crystal, system, theory, remark, reaction energy (to the separated products) [eV]
"hydrogen-passivated (2×1) reconstruction of the germanium (001) surface, outside the reaction site", "reaction Br* + H* → HBr(g) (recombinative desorption) at facing atoms of two dimer rows (Ge-Br and Sn-H), 2.56 nm² surface cell", rev-vdW-DF2//r²SCAN+rVV10, "not checked against measurements; a state with two lone dangling bonds may have a lower, spin-polarized form", 2.05